First-principles data

- cubic Laves phase LaNi2, under biaxial strain of -3% in the (001) plane: GGA-PBEsol density of electronic states g(E) within roughly 0.2 eV on either side of the Fermi level 0.587 states/eV per atom, elastic strain energy 12.66 meV per atom, mean in-plane stress σ_∥ (positive = tensile) -4.651 GPa